Task: estimate the binary-encounter-Bethe (BEB) theory on G0W0 levels//ωB97X-D3(BJ) result for gaseous SnMeEt (name: ethyl(methyl)tin) (remark: not checked against measurements).
Answer: total ionisation cross section σ$_{ion}$ for 8 eV electrons 0.0132 Å², total ionisation cross section σ$_{ion}$ for 10 eV electrons 0.748 Å², total ionisation cross section σ$_{ion}$ for 12 eV electrons 1.68 Å², total ionisation cross section σ$_{ion}$ for 15 eV electrons 3.44 Å², total ionisation cross section σ$_{ion}$ for 20 eV electrons 6.95 Å² and total ionisation cross section σ$_{ion}$ for 30 eV electrons 11.4 Å²

Q: What does binary-encounter-Bethe (BEB) theory on G0W0 levels//ωB97X-D3(BJ) give for gaseous Nb(OH) (name: hydroxoniobium) (remark: not checked against measurements)?
A: The total ionisation cross section σ$_{ion}$ for 8 eV electrons is 0.532 Å², the total ionisation cross section σ$_{ion}$ for 10 eV electrons is 1.69 Å², the total ionisation cross section σ$_{ion}$ for 12 eV electrons is 2.69 Å², the total ionisation cross section σ$_{ion}$ for 15 eV electrons is 4.16 Å², the total ionisation cross section σ$_{ion}$ for 20 eV electrons is 5.99 Å² and the total ionisation cross section σ$_{ion}$ for 30 eV electrons is 7.95 Å².

Q: What does binary-encounter-Bethe (BEB) theory on G0W0 levels//ωB97X-D3(BJ) give for gaseous IrMe (name: methyliridium) (remark: not checked against measurements)?
A: The total ionisation cross section σ$_{ion}$ for 8 eV electrons is 0.0178 Å², the total ionisation cross section σ$_{ion}$ for 10 eV electrons is 0.568 Å², the total ionisation cross section σ$_{ion}$ for 12 eV electrons is 1.61 Å², the total ionisation cross section σ$_{ion}$ for 15 eV electrons is 3.29 Å², the total ionisation cross section σ$_{ion}$ for 20 eV electrons is 5.84 Å² and the total ionisation cross section σ$_{ion}$ for 30 eV electrons is 8.88 Å².

Task: estimate the binary-encounter-Bethe (BEB) theory on G0W0 levels//ωB97X-D3(BJ) result for gaseous Rh(NMe2) (name: (dimethylamido)rhodium) (remark: not checked against measurements).
Answer: total ionisation cross section σ$_{ion}$ for 8 eV electrons 0.370 Å², total ionisation cross section σ$_{ion}$ for 10 eV electrons 1.77 Å², total ionisation cross section σ$_{ion}$ for 12 eV electrons 3.21 Å², total ionisation cross section σ$_{ion}$ for 15 eV electrons 5.41 Å², total ionisation cross section σ$_{ion}$ for 20 eV electrons 9.10 Å² and total ionisation cross section σ$_{ion}$ for 30 eV electrons 13.8 Å²

Q: What does binary-encounter-Bethe (BEB) theory on G0W0 levels//ωB97X-D3(BJ) give for gaseous IrCp(CO)(thf) (name: carbonyl(cyclopentadienyl)(tetrahydrofuran)iridium) (remark: not checked against measurements)?
A: The total ionisation cross section σ$_{ion}$ for 8 eV electrons is 0.914 Å², the total ionisation cross section σ$_{ion}$ for 10 eV electrons is 2.61 Å², the total ionisation cross section σ$_{ion}$ for 12 eV electrons is 4.62 Å², the total ionisation cross section σ$_{ion}$ for 15 eV electrons is 8.46 Å², the total ionisation cross section σ$_{ion}$ for 20 eV electrons is 15.9 Å² and the total ionisation cross section σ$_{ion}$ for 30 eV electrons is 26.8 Å².

Q: What does binary-encounter-Bethe (BEB) theory on G0W0 levels//ωB97X-D3(BJ) give for gaseous SiH2(NMe3) (name: dihydrido(trimethylamine)silicon) (remark: not checked against measurements)?
A: The total ionisation cross section σ$_{ion}$ for 8 eV electrons is 0.315 Å², the total ionisation cross section σ$_{ion}$ for 10 eV electrons is 1.22 Å², the total ionisation cross section σ$_{ion}$ for 12 eV electrons is 2.25 Å², the total ionisation cross section σ$_{ion}$ for 15 eV electrons is 3.96 Å², the total ionisation cross section σ$_{ion}$ for 20 eV electrons is 7.58 Å² and the total ionisation cross section σ$_{ion}$ for 30 eV electrons is 12.6 Å².

Task: estimate the binary-encounter-Bethe (BEB) theory on G0W0 levels//ωB97X-D3(BJ) result for gaseous HfCpCl (name: chloro(cyclopentadienyl)hafnium) (remark: not checked against measurements; a ground state's spin is unsure; spin-contaminated).
Answer: total ionisation cross section σ$_{ion}$ for 8 eV electrons 0.694 Å², total ionisation cross section σ$_{ion}$ for 10 eV electrons 1.65 Å², total ionisation cross section σ$_{ion}$ for 12 eV electrons 3.07 Å², total ionisation cross section σ$_{ion}$ for 15 eV electrons 5.87 Å², total ionisation cross section σ$_{ion}$ for 20 eV electrons 10.4 Å² and total ionisation cross section σ$_{ion}$ for 30 eV electrons 16.3 Å²

Task: estimate the binary-encounter-Bethe (BEB) theory on G0W0 levels//ωB97X-D3(BJ) result for gaseous Ti(NMe2)(OH)2 (name: (dimethylamido)dihydroxotitanium) (remark: not checked against measurements).
Answer: total ionisation cross section σ$_{ion}$ for 8 eV electrons 0.0756 Å², total ionisation cross section σ$_{ion}$ for 10 eV electrons 0.477 Å², total ionisation cross section σ$_{ion}$ for 12 eV electrons 1.08 Å², total ionisation cross section σ$_{ion}$ for 15 eV electrons 2.87 Å², total ionisation cross section σ$_{ion}$ for 20 eV electrons 6.49 Å² and total ionisation cross section σ$_{ion}$ for 30 eV electrons 11.6 Å²

Q: What does binary-encounter-Bethe (BEB) theory on G0W0 levels//ωB97X-D3(BJ) give for gaseous Rh(Me-amd)(C2H4) (name: (N,N'-dimethylacetamidinato)(ethylene)rhodium) (remark: not checked against measurements)?
A: The total ionisation cross section σ$_{ion}$ for 8 eV electrons is 0.442 Å², the total ionisation cross section σ$_{ion}$ for 10 eV electrons is 1.96 Å², the total ionisation cross section σ$_{ion}$ for 12 eV electrons is 3.82 Å², the total ionisation cross section σ$_{ion}$ for 15 eV electrons is 7.18 Å², the total ionisation cross section σ$_{ion}$ for 20 eV electrons is 13.6 Å² and the total ionisation cross section σ$_{ion}$ for 30 eV electrons is 22.5 Å².

Task: estimate the binary-encounter-Bethe (BEB) theory on Hartree-Fock orbitals with an ωB97M-V threshold result for gaseous W(NH2)3 (name: triamidotungsten) (remark: not checked against measurements).
Answer: total ionisation cross section σ$_{ion}$ for 8 eV electrons 0.139 Å², total ionisation cross section σ$_{ion}$ for 10 eV electrons 0.682 Å² and total ionisation cross section σ$_{ion}$ for 12 eV electrons 1.70 Å²

Q: What does binary-encounter-Bethe (BEB) theory on G0W0 levels//ωB97X-D3(BJ) give for gaseous NbS (name: niobium monosulfide) (remark: not checked against measurements)?
A: The total ionisation cross section σ$_{ion}$ for 8 eV electrons is 0.208 Å², the total ionisation cross section σ$_{ion}$ for 10 eV electrons is 1.21 Å², the total ionisation cross section σ$_{ion}$ for 12 eV electrons is 2.96 Å², the total ionisation cross section σ$_{ion}$ for 15 eV electrons is 5.18 Å², the total ionisation cross section σ$_{ion}$ for 20 eV electrons is 7.70 Å² and the total ionisation cross section σ$_{ion}$ for 30 eV electrons is 10.3 Å².

Q: What does binary-encounter-Bethe (BEB) theory on G0W0 levels//ωB97X-D3(BJ) give for gaseous SiMe2(SH) (name: dimethyl(sulfanyl)silicon) (remark: not checked against measurements)?
A: The total ionisation cross section σ$_{ion}$ for 8 eV electrons is 0.0566 Å², the total ionisation cross section σ$_{ion}$ for 10 eV electrons is 0.421 Å², the total ionisation cross section σ$_{ion}$ for 12 eV electrons is 1.21 Å², the total ionisation cross section σ$_{ion}$ for 15 eV electrons is 2.94 Å², the total ionisation cross section σ$_{ion}$ for 20 eV electrons is 6.52 Å² and the total ionisation cross section σ$_{ion}$ for 30 eV electrons is 11.1 Å².

Q: What does binary-encounter-Bethe (BEB) theory on G0W0 levels//ωB97X-D3(BJ) give for gaseous Mo(acac)3 (name: tris(acetylacetonato)molybdenum) (remark: not checked against measurements)?
A: The total ionisation cross section σ$_{ion}$ for 8 eV electrons is 0.397 Å², the total ionisation cross section σ$_{ion}$ for 10 eV electrons is 1.80 Å², the total ionisation cross section σ$_{ion}$ for 12 eV electrons is 4.11 Å², the total ionisation cross section σ$_{ion}$ for 15 eV electrons is 9.17 Å², the total ionisation cross section σ$_{ion}$ for 20 eV electrons is 20.8 Å² and the total ionisation cross section σ$_{ion}$ for 30 eV electrons is 37.7 Å².

Q: What does binary-encounter-Bethe (BEB) theory on G0W0 levels//ωB97X-D3(BJ) give for gaseous Ru(EtCp)(CO)2 (name: dicarbonyl(ethylcyclopentadienyl)ruthenium) (remark: not checked against measurements)?
A: The total ionisation cross section σ$_{ion}$ for 8 eV electrons is 0.121 Å², the total ionisation cross section σ$_{ion}$ for 10 eV electrons is 0.983 Å², the total ionisation cross section σ$_{ion}$ for 12 eV electrons is 2.41 Å², the total ionisation cross section σ$_{ion}$ for 15 eV electrons is 5.10 Å², the total ionisation cross section σ$_{ion}$ for 20 eV electrons is 11.3 Å² and the total ionisation cross section σ$_{ion}$ for 30 eV electrons is 20.4 Å².

Task: estimate the binary-encounter-Bethe (BEB) theory on Hartree-Fock orbitals with an ωB97M-V threshold result for gaseous TeMe(NHtBu) (name: (tert-butylamido)(methyl)tellurium) (remark: not checked against measurements).
Answer: total ionisation cross section σ$_{ion}$ for 8 eV electrons 0.107 Å², total ionisation cross section σ$_{ion}$ for 10 eV electrons 0.945 Å², total ionisation cross section σ$_{ion}$ for 12 eV electrons 1.92 Å², total ionisation cross section σ$_{ion}$ for 15 eV electrons 3.94 Å², total ionisation cross section σ$_{ion}$ for 20 eV electrons 8.49 Å² and total ionisation cross section σ$_{ion}$ for 30 eV electrons 15.0 Å²

Task: estimate the binary-encounter-Bethe (BEB) theory on G0W0 levels//ωB97X-D3(BJ) result for gaseous Ir(MeCp)(CO)2 (name: dicarbonyl(methylcyclopentadienyl)iridium) (remark: not checked against measurements).
Answer: total ionisation cross section σ$_{ion}$ for 8 eV electrons 0.113 Å², total ionisation cross section σ$_{ion}$ for 10 eV electrons 0.918 Å², total ionisation cross section σ$_{ion}$ for 12 eV electrons 2.38 Å², total ionisation cross section σ$_{ion}$ for 15 eV electrons 4.83 Å², total ionisation cross section σ$_{ion}$ for 20 eV electrons 10.4 Å² and total ionisation cross section σ$_{ion}$ for 30 eV electrons 18.7 Å²

Q: What does binary-encounter-Bethe (BEB) theory on Hartree-Fock orbitals with an ωB97M-V threshold give for gaseous Mo(CO)5(NMe3) (name: pentacarbonyl(trimethylamine)molybdenum) (remark: not checked against measurements)?
A: The total ionisation cross section σ$_{ion}$ for 8 eV electrons is 0.257 Å², the total ionisation cross section σ$_{ion}$ for 10 eV electrons is 1.41 Å², the total ionisation cross section σ$_{ion}$ for 12 eV electrons is 2.52 Å², the total ionisation cross section σ$_{ion}$ for 15 eV electrons is 4.08 Å², the total ionisation cross section σ$_{ion}$ for 20 eV electrons is 8.46 Å² and the total ionisation cross section σ$_{ion}$ for 30 eV electrons is 17.2 Å².

Task: estimate the binary-encounter-Bethe (BEB) theory on G0W0 levels//ωB97X-D3(BJ) result for gaseous ZnH(NiPr2) (name: (diisopropylamido)hydridozinc) (remark: not checked against measurements).
Answer: total ionisation cross section σ$_{ion}$ for 8 eV electrons 0.0540 Å², total ionisation cross section σ$_{ion}$ for 10 eV electrons 0.434 Å², total ionisation cross section σ$_{ion}$ for 12 eV electrons 1.01 Å², total ionisation cross section σ$_{ion}$ for 15 eV electrons 3.29 Å², total ionisation cross section σ$_{ion}$ for 20 eV electrons 8.25 Å² and total ionisation cross section σ$_{ion}$ for 30 eV electrons 15.5 Å²

Task: estimate the binary-encounter-Bethe (BEB) theory on G0W0 levels//ωB97X-D3(BJ) result for gaseous HfI3 (name: hafnium triiodide) (remark: not checked against measurements).
Answer: total ionisation cross section σ$_{ion}$ for 8 eV electrons 0.0528 Å², total ionisation cross section σ$_{ion}$ for 10 eV electrons 0.351 Å², total ionisation cross section σ$_{ion}$ for 12 eV electrons 2.59 Å², total ionisation cross section σ$_{ion}$ for 15 eV electrons 7.12 Å², total ionisation cross section σ$_{ion}$ for 20 eV electrons 12.6 Å² and total ionisation cross section σ$_{ion}$ for 30 eV electrons 18.5 Å²

Task: estimate the binary-encounter-Bethe (BEB) theory on G0W0 levels//ωB97X-D3(BJ) result for gaseous CoEt(CO)3 (name: tricarbonyl(ethyl)cobalt) (remark: not checked against measurements).
Answer: total ionisation cross section σ$_{ion}$ for 8 eV electrons 0.0160 Å², total ionisation cross section σ$_{ion}$ for 10 eV electrons 0.425 Å², total ionisation cross section σ$_{ion}$ for 12 eV electrons 1.04 Å², total ionisation cross section σ$_{ion}$ for 15 eV electrons 2.08 Å², total ionisation cross section σ$_{ion}$ for 20 eV electrons 5.38 Å² and total ionisation cross section σ$_{ion}$ for 30 eV electrons 11.1 Å²

Q: What does binary-encounter-Bethe (BEB) theory on Hartree-Fock orbitals with an ωB97M-V threshold give for gaseous MnCp(CO)2(NCMe) (name: (acetonitrile)dicarbonyl(cyclopentadienyl)manganese) (remark: not checked against measurements)?
A: The total ionisation cross section σ$_{ion}$ for 8 eV electrons is 0.258 Å², the total ionisation cross section σ$_{ion}$ for 10 eV electrons is 1.07 Å², the total ionisation cross section σ$_{ion}$ for 12 eV electrons is 2.09 Å², the total ionisation cross section σ$_{ion}$ for 15 eV electrons is 3.73 Å², the total ionisation cross section σ$_{ion}$ for 20 eV electrons is 8.07 Å² and the total ionisation cross section σ$_{ion}$ for 30 eV electrons is 15.9 Å².

Q: What does binary-encounter-Bethe (BEB) theory on G0W0 levels//ωB97X-D3(BJ) give for gaseous SnH2(NMe2) (name: (dimethylamido)dihydridotin) (remark: not checked against measurements)?
A: The total ionisation cross section σ$_{ion}$ for 8 eV electrons is 0.0729 Å², the total ionisation cross section σ$_{ion}$ for 10 eV electrons is 0.596 Å², the total ionisation cross section σ$_{ion}$ for 12 eV electrons is 1.36 Å², the total ionisation cross section σ$_{ion}$ for 15 eV electrons is 3.02 Å², the total ionisation cross section σ$_{ion}$ for 20 eV electrons is 6.28 Å² and the total ionisation cross section σ$_{ion}$ for 30 eV electrons is 10.6 Å².

Q: What does binary-encounter-Bethe (BEB) theory on G0W0 levels//ωB97X-D3(BJ) give for gaseous Cr(C6H6)(CO)2 (name: (benzene)dicarbonylchromium) (remark: not checked against measurements; a ground state's spin is unsure)?
A: The total ionisation cross section σ$_{ion}$ for 8 eV electrons is 0.503 Å², the total ionisation cross section σ$_{ion}$ for 10 eV electrons is 1.36 Å², the total ionisation cross section σ$_{ion}$ for 12 eV electrons is 2.40 Å², the total ionisation cross section σ$_{ion}$ for 15 eV electrons is 4.44 Å², the total ionisation cross section σ$_{ion}$ for 20 eV electrons is 9.32 Å² and the total ionisation cross section σ$_{ion}$ for 30 eV electrons is 16.8 Å².

Q: What does binary-encounter-Bethe (BEB) theory on G0W0 levels//ωB97X-D3(BJ) give for gaseous Ni(CO)(PMe3) (name: carbonyl(trimethylphosphine)nickel) (remark: not checked against measurements)?
A: The total ionisation cross section σ$_{ion}$ for 8 eV electrons is 0.679 Å², the total ionisation cross section σ$_{ion}$ for 10 eV electrons is 1.52 Å², the total ionisation cross section σ$_{ion}$ for 12 eV electrons is 2.48 Å², the total ionisation cross section σ$_{ion}$ for 15 eV electrons is 4.28 Å², the total ionisation cross section σ$_{ion}$ for 20 eV electrons is 8.75 Å² and the total ionisation cross section σ$_{ion}$ for 30 eV electrons is 15.3 Å².